DFT results

Within PBEsol, a slab model of the (111) surface of tin (with a thickness of about 8 Å) is found to have a unit cell dimension a of 3.343 Å, a nearest-neighbor distance averaged over all atoms of 3.156 Å and an out-of-plane distance between the outermost atoms of 4.993 Å. Within r2SCAN, substitutional Ga on the In site (GaIn) in Sc3InN4 in C2/m, #12 (sublattice concentration 1/4) is found to have a unit cell dimension a of 20.97 Å, a unit-cell parameter b of 3.202 Å, a c-axis lattice parameter of 5.550 Å, a mean dopant-site bond length (CN = 6) of 2.216 Å and a change in cell volume per atom of -1.604 %.